crystal  symmetry  case  functional  remark  highest phonon wavenumber at q = 0 (without LO–TO splitting) [cm-1]
ordered Ba0.5Ca0.5InAlTe4  P422  -3% biaxial strain in the (001) plane  r2SCAN meta-GGA  without LO-TO splitting  326